First-principles data

Formula & Space group & Case & Theory & Remark & Result \\
\hline
reaction Ti(N(CH3)2)2* → Ti(CH3NCH2)(N(CH3)2)* + H* on Al-terminated γ-TiAl(110) & - & - & rev-vdW-DF2 & this method puts whole depositions too far uphill & ΔE_rxn (species adsorbed separately) -0.28 eV \\
the aqueous cleavage of the Ga-P bond of Ga(OH)2(H2O)-PH2 (a cluster model of GaP) by HF & - & 2 further explicit waters, etchant at 1 mol/L, a path on which the metal first binds the new group & ωB97M-V/C-PCM//B3LYP-D4 & this method missed its lab check; in ωB97M-V/SMD it lies below a neighboring minimum, so is no barrier from that side; includes the metal's uptake of water; the metal may hold too few waters & Gibbs energy ΔG of the Ga–P bond-breaking transition state TS3 at 25 °C referenced to infinitely separated reactants -24.0 kJ mol⁻¹ \\
bare Ru(0001) & - & C6H6 adsorbed, 1.01 nm² cell, gas at 10 Pa & transition-state theory on optB88-vdW//r2SCAN+rVV10 & not checked against measurements & log10 of the equilibrium fractional coverage by the intact molecule at 250 °C, ignoring reactions 0.0 \\
HfNi4P2 & P42/mnm & r2SCAN-relaxed structure & LAK & - & ⟨v_F⟩ 2.89 ×10⁵ m/s \\
a-Si3N4 with 4.3 NH2/nm² and 4.3 NH/nm² & - & reaction [C2H3O2]* + MoOF4 → F* + [C2H3O2]MoOF3 at a full inhibitor layer of acetic acid (bound by AcOH + NH2* → C2H3O2* + NH3; 4.3 per nm²), less one molecule per cell,, 10 Pa gas pressure, 1.16 nm² cell & transition-state theory on r2SCAN+rVV10 & not checked against measurements; from a constrained structure, not a true saddle; its edge-sharing tetrahedra may be unusually reactive; one patch of a glass that a learned potential made; the slab has a lower form; with estimated vibrations & log₁₀ of the net reaction rate per surface site (s⁻¹) at 250 °C, side reactions ignored -5.3; log₁₀ of the net reaction rate per surface site (s⁻¹) at 400 °C, side reactions ignored -4.0; log₁₀ of the net reaction rate per surface site (s⁻¹) at 550 °C, side reactions ignored -3.2 \\
hafnon (hafnium(IV) silicate) & - & Sn interstitial migration, path: the lowest for long-range travel along one line, charge +4 & r2SCAN & a rival form or path lies close; not checked against measurements & volume of migration, defined as +∂E_m/∂p 1.1 Å3; ∂E_m/∂ε_biax in the (001) plane, tensile strain positive -186 meV/%; min. dE_m/dε over orientations (uniaxial stress ∥ [100], tensile ε > 0) -157 meV/%; largest (most positive) strain coefficient of the migration energy among orientations, under uniaxial tension along [100] -19 meV/% \\
reaction RuO2* → RuO* + O* on Al-terminated RuAl(100) precovered with 20.5 O per nm² & - & supercell area of 1.07 nm² & harmonic transition-state theory on RPBE//rev-vdW-DF2 & the layer has a lower arrangement that the search missed; the surface itself rearranges; the layer rearranges into a higher form than its reference, and a lower one may exist; may include a further rebuilding of the surface; no saddle, and the path may rise further & log₁₀ of the reaction probability per gas-surface collision at 300 °C, without blocking by the layer -21.0 \\
cyclo[CH(SiI)CHCHCHCH] adsorbed on Sc/Si-terminated ScSi(010) (axes c < a < b) & - & - & rev-vdW-DF2 & some starts fell apart, so it may be short-lived & q_ads (Bader) -1.14 e; work function change upon adsorption at one adsorbate per 1.16 nm² 1.03 eV; highest harmonic wavenumber of the adsorbate 3130 cm⁻¹ \\
F⁻ attack on Si(CH2SiH3)2F-CH2SiH3 (a cluster representing SiC or SiCO) with Si–C cleavage in water & - & 3 additional explicit H₂O, etchant at 1 mol L⁻¹, associative reaction path & PBE0-D3(BJ)/SMD//B3LYP-D4 & this method missed its lab check; the change with temperature is unreliable & per-bond log10 TST rate (rate in s⁻¹) for 1 M etchant at T = 80 °C -12.8 \\
gaseous W(NtBu)2(NMe2) & - & name: bis(tert-butylimido)(dimethylamido)tungsten & ωB97M-V without VV10//ωB97X-D3(BJ) & - & dipole moment 1.42 D \\
aqueous conversion of [Cu(C2H3N3)(H2O)2]⁺ (distorted T-shaped, singlet, ligand bound by 1 ring N, protonated at ring N) to [Cu(C2H3N3)(H2O)2]⁺ (T-shaped, singlet, ligand bound by 1 ring N, protonated at ring N) & - & ligand, in any protonation state: 1,2,4-triazole & r2SCAN-D4/SMD//B3LYP-D4 with no outer waters & not checked against measurements & standard Gibbs free energy change at 25 °C 3.4 kJ mol⁻¹ \\
diamond cubic elemental silicon & Fd-3m & O–In defect pair (O_i–In_Si), charge 0, spin 1/2, about Cs symmetry, nucleus: Si with 1 O at 1.64 Å and 3 Si at 2.33 to 2.35 Å, 3.18 Å from the atom with the most spin & r2SCAN on HSE06 geometries & - & atomic spin population (Voronoi partitioning) 0.011 electrons \\
Mg/Zr co-substituted wurtzite Al0.75Sc0.25N with cation-site fractions of 4.17% Mg and 4.17% Zr & - & σ = 0, single SQS configuration, Al32Sc12Zr2Mg2N48 & r2SCAN & the same calculation in HSE06 missed its lab check & calculated VBM–CBM gap (counting any defect levels) 3.37 eV \\
δ-Ni3Sb & - & with lattice parameters ordered a < b & PBEsol & not checked against measurements & specific Sharvin conductance, (001) plane 0.847 ×10¹⁵ S/m²; specific Sharvin conductance, (100) plane 0.975 ×10¹⁵ S/m²; specific Sharvin conductance, (010) plane 0.726 ×10¹⁵ S/m²; specific Sharvin conductance, (110) plane 0.913 ×10¹⁵ S/m²; specific Sharvin conductance, (101) plane 0.955 ×10¹⁵ S/m²; specific Sharvin conductance, (011) plane 0.781 ×10¹⁵ S/m² \\
C2H4(a) → 2 CH2(a) over Co(0001) & - & - & optB88-vdW//rev-vdW-DF2 & the same calculation in rev-vdW-DF2 missed its lab check & intrinsic activation energy of the surface step, from the adsorbed reactant 1.00 eV; transition-state level on the energy profile, with the gas-phase reactant as zero -0.04 eV \\
the gas-phase reaction YCl3(NH2Me) → YCl3 + MeNH2 & - & - & PBE0-D3(BJ) & - & Y-N bond distance to the departing ligand in the reactant complex 2.404 Å; Σ(Wiberg-Mayer bond orders) to the leaving ligand 0.42; k_rel (relaxed force constant) of the bond undergoing dissociation 99 N/m; Bader charge of the leaving ligand in the reactant 0.09 e; electronic dissociation energy to unrelaxed fragments 166 kJ mol⁻¹ \\
Nb- and N-doped o-HfO2 (Pca2₁), Nb on 6.25% of cation sites and N on 3.12% of anion sites & - & cell relaxed to zero stress, single Hf30Nb2O62N2 SQS, all units switched together via the tetragonal structure & LDA & not checked against measurements; the tetragonal structure is distorted & barrier height for polarization switching 75.5 meV per formula unit; total energy change on polarization reversal with the dopant configuration frozen -3.3 meV per formula unit; ferroelectric polarization P_s along c, half of the total reversal 2P_s 56.7 μC/cm² \\
SH at an tellurium site in freestanding monolayer 2H-MoTe2 & - & - & r2SCAN+rVV10 & - & most stable charge state for E_F at midgap 1 e \\
Ni2Al3 & P-3m1 & O trapped at a vacancy of Ni & RPBE on rescaled r2SCAN geometries & not checked against measurements & base-10 logarithm of the number of vacancies per host atom needed to bind half of the oxygen atoms at 100 °C -13.1; base-10 logarithm of the number of vacancies per host atom needed to bind half of the oxygen atoms at 400 °C -7.3; base-10 logarithm of the number of vacancies per host atom needed to bind half of the oxygen atoms at 800 °C -4.7 \\
(Zn, V) co-doped layered hexagonal AlN with 16.7% Zn and 8.33% V on the cation sites, layers held flat & - & σ = 0, single SQS configuration, Al36Zn8V4N48 & r2SCAN+rVV10 & - & V/N_cation 20.06 Å3; c/a ratio 1.276 \\
RhZn & Pm-3m & monocrystalline with (001) top facet, current flow in the plane of that facet and normal to [100], zero surface specularity & r2SCAN + a Boltzmann size-effect model & not checked against measurements; its bulk resistivity comes from a calculation that missed its lab check & resistivity at 295 K for a film thickness of 5 nm 13.0 μΩ cm; resistivity at 295 K for a film thickness of 10 nm 9.01 μΩ cm; resistivity at 295 K for a film thickness of 20 nm 6.75 μΩ cm \\
bare W(110) & - & reaction [C5H14NSi]* + HfCl4 → Cl* + [C5H14NSi]HfCl3* at a full inhibitor layer of (dimethylamino)trimethylsilane (bound by SiMe3(NMe2) → SiC5H14N* + ½ H2; 2.0 per nm²), 1.48 nm² cell & optB88-vdW//r2SCAN+rVV10 & not checked against measurements & reaction energy from the separated reactants to the adsorbed products -1.39 eV \\
a-In–Ga–Zn–O with cation ratio In:Ga:Zn = 2:1:2 & - & Zn atom (bonded to 5 O; 3.92 Å from the defect) at an O vacancy holding one H (charge +1; as H on metal; the missing O was bonded to 2 In and 2 Zn; nearest metals In at 2.1 Å, In at 2.3 Å, Zn at 2.5 Å, Zn at 3.1 Å and In at 3.7 Å) & LAK on r2SCAN geometries & such values missed their lab check; a learned potential made the glass & ⁶⁷Zn quadrupolar coupling constant C_Q 26.1 MHz \\
gas-phase abstraction Ir(MeCp)(chd) + OH → Ir(cyclo[CH2CHCHCHCHCH])(MeCp) + H2O & - & chd: 1,3-cyclohexadiene & ωB97M-V//ωB97X-D3(BJ) & this method missed its lab check on transition metals' reaction enthalpies & Δ_rH(298 K) -113.4 kJ mol⁻¹; Gibbs free energy of the products relative to the reactants at 100 °C and 1 bar -118.9 kJ mol⁻¹; Gibbs free energy of the products relative to the reactants at 200 °C and 1 bar -120.7 kJ mol⁻¹; Gibbs free energy of the products relative to the reactants at 300 °C and 1 bar -122.6 kJ mol⁻¹; Gibbs free energy of the products relative to the reactants at 400 °C and 1 bar -124.5 kJ mol⁻¹ \\
Ta-substituted 2H-WSe2 (P63/mmc, 3.12% of W replaced, N_Ta = 5.0×10²⁰ cm⁻³) & - & bulk layered solid, periodic dopant array in the neutral charge state, lattice constrained to that of the undoped solid (r2SCAN+rVV10) & r2SCAN on r2SCAN+rVV10 geometries & not checked against measurements & change in Fermi level penetration into the valence band caused by the spin–orbit interaction (undoped host, rigid-band model, matched hole concentration) -0.053 eV \\
elementary step HCO* → CH* + O* at the Al/Rh-terminated (110) surface of RhAl & - & - & RPBE//rev-vdW-DF2 & not checked against measurements & ΔE_rxn (species adsorbed separately) 0.11 eV \\
amorphous InGaZnO4 & - & Zn atom (bonded to 4 O and 1 H; to 4 O without the defect; 2.02 Å from the defect) at interstitial H (charge -1; as H on metal; nearest metals In at 1.8 Å, Zn at 2.0 Å, In at 2.2 Å, In at 2.7 Å and Zn at 2.8 Å) & HSE06 on r2SCAN geometries & such values missed their lab check; a learned potential made the glass; usually not the lowest form at this charge & ⁶⁷Zn quadrupolar coupling constant C_Q 24.4 MHz \\
amorphous Al2O3 with 7.2 OH per nm² & - & reaction O-H* + MoO2Cl2 → O-MoO2Cl* + HCl at a full inhibitor layer of (dimethylamino)trimethylsilane (bound by SiMe3(NMe2) + H* → SiC3H9* + C2H7N; 2.7 per nm²), 1.11 nm² cell, gas at 10 Pa & transition-state theory on rev-vdW-DF2//r2SCAN+rVV10 & not checked against measurements; one patch of a glass that a learned potential made; the slab has a lower form; with estimated vibrations & Arrhenius parameter E_a for the rate constant from the adsorbed state at 400 °C 0.73 eV; log10 of the surface reaction rate constant relative to the adsorbed state, k in s⁻¹, T = 400 °C 6.3; lg(k_rev/s⁻¹), T = 400 °C 12.3; log10 of the reaction probability per surface collision at 400 °C -7.4 \\
AlH2(N(CH3)3)* → AlH(N(CH3)3)* + H* on Al/Ni-terminated NiAl(110) & - & - & r2SCAN+rVV10//rev-vdW-DF2 & this method puts whole depositions too far uphill & ΔE_rxn (species adsorbed separately) -0.09 eV \\
4H-carborundum & P63mc & S incorporated on the C sublattice, at the h site of C, total magnetic moment 0 μ_B for q = +2 and 1 μ_B for q = +1 & DD-r2SCAN & from an extrapolated curve; such values missed their lab check & reorganisation energy λ for q = +1, starting at the q = +2 equilibrium geometry 0.43 eV; Huang–Rhys factor in charge state +1, starting from the geometry of charge state +2 8.2 \\
a-SiO2 (F coverage: 4.1 nm⁻²) & - & reaction Mo(CO)6 → Mo(CO)5* + CO, 10 Pa gas pressure, 1.45 nm² cell & transition-state theory on r2SCAN+rVV10 & this method missed its lab check on sticking probabilities; one patch of a glass that a learned potential made; the saddle may be that of another motion; the slab has a lower form & log₁₀ of the net reaction rate per surface site (s⁻¹) at 150 °C, side reactions ignored -11.1; log₁₀ of the net reaction rate per surface site (s⁻¹) at 250 °C, side reactions ignored -8.7; log₁₀ of the net reaction rate per surface site (s⁻¹) at 350 °C, side reactions ignored -7.1; log₁₀ of the net reaction rate per surface site (s⁻¹) at 450 °C, side reactions ignored -6.0 \\
amorphous In-Ga-Zn oxide (In:Ga:Zn = 2:2:1) & - & O atom (bonded to 2 In and 1 Ga; 2.67 Å from the defect) at interstitial H (charge -1; as H on metal; nearest metals Ga at 1.5 Å, Ga at 2.5 Å, In at 2.6 Å, In at 3.0 Å and In at 3.1 Å) & r2SCAN & not checked against measurements; a learned potential made the glass; usually not the lowest form at this charge; includes a lasting rearrangement of the glass; without the cell's charged background, about 0.2 eV higher per unit of positive charge; with the core hole its sign may differ & initial-state oxygen 1s core-electron binding energy minus its mean value in the film without defects -0.22 eV; initial-state ΔBE(O 1s) vs. the same atom without the defect -0.07 eV \\